Simulation summary

* beta-N4Si3 (P6_3/m), manganese on the silicon site, charge -2, spin 5/2, about Cs symmetry, nucleus: N with 3 Si at 1.73 to 1.76 Å, 3.05 Å from the atom with the most spin: r²SCAN on HSE06 geometries (remark: in a test radical the isotropic part was over 25% off the all-electron value) isotropic ¹⁴N hyperfine coupling a 0.86 MHz, axial ¹⁴N hyperfine coupling b (A∥ = a + 2b) 0.33 MHz